Simulation summary

Ge₄S₂SeTe (Pm, monoclinic), two-dimensional crystal, 1 layer / HSE06@PBE (remark: doubtful) / E_vac − E_CBM: 3.53 eV